Simulation summary

| crystal | space group | system | theory | remark | E$_{surf}$ [J m⁻²] |
|---|---|---|---|---|---|
| Co9Ga8Sb2 | P-1 | (010) surface | r2SCAN | - | 1.11 |
| Ti$_6$IrSnO | Pmn2$_1$, No. 31 | (212) facet | PBEsol | - | 1.92 |
| Re$_{17}$OsGeAs$_{41}$ | Cm, No. 8 | (110) facet | r²SCAN+rVV10 | - | 1.15 |
| KYZnTe$_3$ | Cmcm, No. 63 | (010) facet | r²SCAN+rVV10 | - | 0.28 |
| Zr9O2N4 | P-3c1 | (11-23) surface | r2SCAN | - | 1.88 |
| FeSb$_8$(BF$_4$)$_7$F$_{36}$ | Pm, No. 6 | (001) facet | r²SCAN+rVV10 | perhaps lowered by a distortion | 0.14 |
| Sr$_{19}$SiO$_{20}$ | P2$_1$, No. 4 | (001) facet | r2SCAN | - | 0.55 |
| Mg4Se3S | I-42m | (103) surface | r²SCAN+rVV10 | - | 0.81 |
| BeSiAs$_2$ | P2$_1$, No. 4 | (101) facet | r2SCAN | - | 0.82 |
| NiPd$_2$Te$_2$ | C2, No. 5 | (001) facet, NSP calculation | r2SCAN | - | 0.53 |
| Ga$_2$SeS | Pmn2$_1$, No. 31 | (001) facet | r²SCAN+rVV10 | perhaps lowered by a distortion | 0.49 |
| half-Heusler TaFeSb | F-43m | (100) surface, no spin | r²SCAN+rVV10 | - | 2.86 |
| V$_5$B$_6$ | Cmmm, No. 65 | (111) facet | r2SCAN | - | 3.34 |
| BaMn$_2$Bi$_2$ | I4/mmm, No. 139 | (103) facet | r²SCAN+rVV10 | - | 0.58 |
| Y$_5$GaTe$_5$ | C2/m, No. 12 | (001) facet | r²SCAN+rVV10 | - | 0.71 |
| Zr$_6$SiBr$_8$Cl$_4$ | P-1, No. 2 | (001) facet | r2SCAN | - | 0.09 |
| Ga$_4$As$_2$S$_3$ | Cmc2$_1$, No. 36 | (100) facet | r²SCAN+rVV10 | - | 0.67 |
| AgCu$_3$I$_4$ | Pmn2$_1$, No. 31 | (210) facet | r2SCAN | - | 0.11 |
| L10 PdZn | P4/mmm, No. 123 | (112) facet | r2SCAN | - | 1.56 |
| InAsO3 | Pnma | (001) surface | r2SCAN | - | 0.32 |
| VGa$_2$Al | I-4m2, No. 119 | (111) facet | r²SCAN+rVV10 | - | 1.82 |
| Ca$_2$Ge$_3$O$_8$ | C2/m, No. 12 | (021) facet | r2SCAN | - | 0.99 |
| β-HfNBr | R-3m, No. 166 | (0001) facet | r2SCAN | - | 0.02 |
| Sr16Bi7PdPtSc7O48 | P1 | (112) surface | r2SCAN | may be polar | 1.32 |
| Ti2PbB2 | P-6m2 | (0001) surface | PBEsol | - | 1.48 |
| Sr$_2$BeO$_3$ | Cmce, No. 64 | (100) facet | r²SCAN+rVV10 | - | 1.12 |
| FeAsO4 | P-1 | (001) surface | r²SCAN+U | - | 0.32 |
| Rh$_2$Pd$_6$ZnIn$_7$ | P4/mmm, No. 123 | (110) facet | r²SCAN+rVV10 | - | 1.27 |
| Ti$_3$V$_5$Co$_8$Cu$_3$Si$_8$ | Pmm2, No. 25 | (100) facet, NSP calculation | r2SCAN | - | 2.52 |
| Hf$_3$O$_4$(CO$_4$) | I-42m, No. 121 | (112) facet | r2SCAN | - | 0.56 |
| AgCu3O4 | P-6m2 | (11-20) surface | r2SCAN | - | 1.03 |
| B2 NiBe | - | (210) facet | r2SCAN | - | 2.76 |